AM05 gives ordered Ag₂Se₀.₂₅S₀.₇₅ [Pm-3m] an atomic volume of 19.9 A^3/atom.

PBEsol predicts that LiAgCl2 [P4/mmm] has a wavenumber of the lowest-lying optical phonon at the Brillouin zone centre (negative if imaginary) of -107.6 cm-1.